Computed values

| formula | space group | case | theory | result |
|---|---|---|---|---|
| Ni2Cu2Pd4Mn | Imm2 | - | r²SCAN | net magnetization 0.71 μB per atom |
| In3Ag3Mg (10-11) | R-3 | film thickness 12.7 Å | r²SCAN | WF 4.10 eV |